Calculated properties

KSnAs3O6 (space group R3)
functional: DFT (r2SCAN)
magnetic moment: 0.00 μB/atom

CsBiO2 (space group C2/c)
functional: vdW-DF-cx
magnetic moment: 0.00 μB/atom